crystal	space group	system	method	remark	result
AlAuGeSe4	I-4, tetragonal	-	GGA-PBEsol	-	elastic constant C13 32.24 GPa; elastic constant C33 60.01 GPa; elastic constant C44 27.56 GPa; Poisson's ratio (Hill average) 0.278; longitudinal speed of sound in a polycrystal 3.346 km/s; transverse speed of sound in a polycrystal 1.856 km/s
In2TiZn	P4/mmm, tetragonal	-	GGA-PBEsol	-	elastic constant C13 60.10 GPa; elastic constant C33 167.4 GPa; elastic constant C44 55.45 GPa; Poisson's ratio (Hill average) 0.257; longitudinal speed of sound in a polycrystal 4.660 km/s; transverse speed of sound in a polycrystal 2.667 km/s
InSSc2	R-3m, rhombohedral	-	DFT-LDA	-	elastic constant C13 68.84 GPa; elastic constant C33 149.9 GPa; elastic constant C44 63.11 GPa; Poisson's ratio (Hill average) 0.270; longitudinal speed of sound in a polycrystal 5.573 km/s; transverse speed of sound in a polycrystal 3.129 km/s
Ag2TeI6	R-3	-	rVV10	-	elastic constant C13 15.11 GPa; elastic constant C33 27.73 GPa; elastic constant C44 7.74 GPa; Poisson's ratio (Hill average) 0.332
FeP2SrV	I-4m2, tetragonal	-	GGA-PBEsol	-	elastic constant C13 60.40 GPa; elastic constant C33 94.47 GPa; elastic constant C44 43.07 GPa; largest spin moment on one atom 1.351 μB; Poisson's ratio (Hill average) 0.318; longitudinal speed of sound in a polycrystal 4.908 km/s
AuTa	P4/mmm, tetragonal	-	HSE	-	elastic constant C13 156.6 GPa; elastic constant C33 317.9 GPa; elastic constant C44 124.6 GPa; Poisson's ratio (Hill average) 0.322; longitudinal speed of sound in a polycrystal 4.222 km/s; transverse speed of sound in a polycrystal 2.164 km/s
BaRa2In3Si3H3	R3	-	r²SCAN	-	elastic constant C13 21.41 GPa; elastic constant C33 57.72 GPa; elastic constant C44 34.40 GPa; Poisson's ratio (Hill average) 0.201; longitudinal speed of sound in a polycrystal 3.906 km/s; transverse speed of sound in a polycrystal 2.388 km/s
Mn3N	P-6m2, hexagonal	-	GGA-PBEsol	-	elastic constant C13 177.6 GPa; elastic constant C33 746.0 GPa; elastic constant C44 193.1 GPa; Poisson's ratio (Hill average) 0.240; longitudinal speed of sound in a polycrystal 8.694 km/s; transverse speed of sound in a polycrystal 5.084 km/s
HfIr	P4/mmm, tetragonal	-	r²SCAN	-	elastic constant C13 186.8 GPa; elastic constant C33 348.4 GPa; elastic constant C44 72.56 GPa; Poisson's ratio (Hill average) 0.355; longitudinal speed of sound in a polycrystal 4.230 km/s; transverse speed of sound in a polycrystal 2.007 km/s
Ag3FrS2	P-3m1, trigonal	-	GGA-PBEsol	-	elastic constant C13 9.37 GPa; elastic constant C33 10.10 GPa; elastic constant C44 9.52 GPa; Poisson's ratio (Hill average) 0.257; longitudinal speed of sound in a polycrystal 2.048 km/s; transverse speed of sound in a polycrystal 1.171 km/s
D022 Al3Zr	-	-	r²SCAN	-	elastic constant C13 47.80 GPa; elastic constant C33 215.5 GPa; elastic constant C44 98.13 GPa; Poisson's ratio (Hill average) 0.176; longitudinal speed of sound in a polycrystal 7.508 km/s; transverse speed of sound in a polycrystal 4.708 km/s
Co5Rh	P-62m, hexagonal	-	GGA-PBEsol	-	elastic constant C13 136.9 GPa; elastic constant C33 445.3 GPa; elastic constant C44 106.3 GPa; largest spin moment on one atom 1.748 μB; Poisson's ratio (Hill average) 0.296; longitudinal speed of sound in a polycrystal 6.273 km/s
BrRhSe	P3m1, trigonal	-	BEEF-vdW	-	elastic constant C13 8.34 GPa; elastic constant C33 16.84 GPa; elastic constant C44 2.77 GPa; Poisson's ratio (Hill average) 0.287
Sr5Bi2OS	P4/mmm	-	GGA-PBEsol	-	elastic constant C13 21.85 GPa; elastic constant C33 85.31 GPa; elastic constant C44 23.50 GPa; Poisson's ratio (Hill average) 0.230; longitudinal speed of sound in a polycrystal 3.829 km/s; transverse speed of sound in a polycrystal 2.267 km/s
MnPd6Ti	P4/mmm, tetragonal	-	DFT-LDA	-	elastic constant C13 179.2 GPa; elastic constant C33 283.1 GPa; elastic constant C44 122.5 GPa; largest spin moment on one atom 3.787 μB; magnetocrystalline anisotropy (positive for an easy axis) -0.014 meV/atom; magnetocrystalline anisotropy per volume (positive for an easy axis) -0.164 MJ/m³
Al6SSe3Te2	P3m1, trigonal	-	r2SCAN+D3(BJ)	-	elastic constant C13 8.82 GPa; elastic constant C33 31.10 GPa; elastic constant C44 8.30 GPa; Poisson's ratio (Hill average) 0.243
CdMg2Zr	P4/mmm, tetragonal	-	BEEF-vdW	-	elastic constant C13 49.48 GPa; elastic constant C33 80.15 GPa; elastic constant C44 51.50 GPa; Poisson's ratio (Hill average) 0.305
BrCaO6Rh	P312, trigonal	at the lattice parameters of SrRhO6Br	r²SCAN	-	elastic constant C13 23.61 GPa; elastic constant C33 92.41 GPa; elastic constant C44 25.80 GPa; Poisson's ratio (Hill average) 0.261; longitudinal speed of sound in a polycrystal 5.595 km/s; transverse speed of sound in a polycrystal 3.184 km/s
CuLa2LiO2S2	P-4m2, tetragonal	-	GGA-PBEsol	-	elastic constant C13 56.34 GPa; elastic constant C33 106.9 GPa; elastic constant C44 42.12 GPa; Poisson's ratio (Hill average) 0.267; longitudinal speed of sound in a polycrystal 5.099 km/s; transverse speed of sound in a polycrystal 2.877 km/s
Fe2Ni9Sn	P4/mmm	-	rVV10	-	elastic constant C13 142.1 GPa; elastic constant C33 236.6 GPa; elastic constant C44 102.5 GPa; largest spin moment on one atom 2.933 μB; magnetocrystalline anisotropy (positive for an easy axis) -0.001 meV/atom; magnetocrystalline anisotropy per volume (positive for an easy axis) -0.019 MJ/m³
CoNiPb2Zr2	P-4m2, tetragonal	-	GGA-PBEsol	-	elastic constant C13 75.67 GPa; elastic constant C33 222.4 GPa; elastic constant C44 38.61 GPa; largest spin moment on one atom 0.496 μB; Poisson's ratio (Hill average) 0.323; longitudinal speed of sound in a polycrystal 4.335 km/s
ordered NaIn0.5Al0.5Se2	I-4, tetragonal	-	r²SCAN	-	elastic constant C13 27.08 GPa; elastic constant C33 25.07 GPa; elastic constant C44 17.01 GPa; Poisson's ratio (Hill average) 0.356; longitudinal speed of sound in a polycrystal 3.342 km/s; transverse speed of sound in a polycrystal 1.582 km/s
CuNi6Ru	P4/mmm, tetragonal	-	GGA-PBEsol	-	elastic constant C13 195.7 GPa; elastic constant C33 311.1 GPa; elastic constant C44 148.8 GPa; largest spin moment on one atom 0.182 μB; Poisson's ratio (Hill average) 0.309; longitudinal speed of sound in a polycrystal 6.152 km/s
BaNO2Ta	P4/mmm, tetragonal	-	r²SCAN	-	elastic constant C13 104.3 GPa; elastic constant C33 448.1 GPa; elastic constant C44 131.4 GPa; Poisson's ratio (Hill average) 0.227; longitudinal speed of sound in a polycrystal 6.654 km/s; transverse speed of sound in a polycrystal 3.955 km/s
Al2CrIr2NiTi2	P-4m2, tetragonal	-	DFT-LDA	-	elastic constant C13 188.2 GPa; elastic constant C33 298.3 GPa; elastic constant C44 128.1 GPa; largest spin moment on one atom 1.089 μB; magnetocrystalline anisotropy (positive for an easy axis) -0.056 meV/atom; magnetocrystalline anisotropy per volume (positive for an easy axis) -0.681 MJ/m³
MgHg2ZnTe4	P-4m2	-	GGA-PBEsol	-	elastic constant C13 35.81 GPa; elastic constant C33 53.77 GPa; elastic constant C44 19.62 GPa; Poisson's ratio (Hill average) 0.343; longitudinal speed of sound in a polycrystal 3.107 km/s; transverse speed of sound in a polycrystal 1.520 km/s
CdO6STi	P-31c, trigonal	-	GGA-PBEsol	-	elastic constant C13 76.01 GPa; elastic constant C33 155.0 GPa; elastic constant C44 43.09 GPa; Poisson's ratio (Hill average) 0.326; longitudinal speed of sound in a polycrystal 6.657 km/s; transverse speed of sound in a polycrystal 3.386 km/s
Al2Fe3Ga	P4/mmm, tetragonal	-	GGA-PBEsol	-	elastic constant C13 153.0 GPa; elastic constant C33 272.2 GPa; elastic constant C44 149.8 GPa; Poisson's ratio (Hill average) 0.272; longitudinal speed of sound in a polycrystal 6.885 km/s; transverse speed of sound in a polycrystal 3.856 km/s
ordered Al0.5Ga0.5N	P3m1, trigonal	-	r²SCAN	-	elastic constant C13 100.3 GPa; elastic constant C33 397.7 GPa; elastic constant C44 107.2 GPa; Poisson's ratio (Hill average) 0.252; Vickers hardness (empirical estimate) 18.35 GPa; longitudinal speed of sound in a polycrystal 8.789 km/s
HfCr4In3	P4/mmm	-	HSE	doubtful: it relaxed to a cell whose proportions differ from the given one's by over 8%	elastic constant C13 68.66 GPa; elastic constant C33 82.01 GPa; elastic constant C44 64.44 GPa; largest spin moment on one atom 4.152 μB; Poisson's ratio (Hill average) 0.327; longitudinal speed of sound in a polycrystal 3.781 km/s
Mn2PtNiN	P4/mmm	at 10 GPa	GGA-PBEsol	-	elastic constant C13 178.1 GPa; elastic constant C33 477.3 GPa; elastic constant C44 96.12 GPa; largest spin moment on one atom 2.312 μB; Poisson's ratio (Hill average) 0.317; longitudinal speed of sound in a polycrystal 5.575 km/s
Au2Gd2In	P4/mbm, tetragonal	-	GGA-PBEsol	-	elastic constant C13 70.37 GPa; elastic constant C33 112.2 GPa; elastic constant C44 46.11 GPa; largest spin moment on one atom 6.991 μB; Poisson's ratio (Hill average) 0.323; longitudinal speed of sound in a polycrystal 3.361 km/s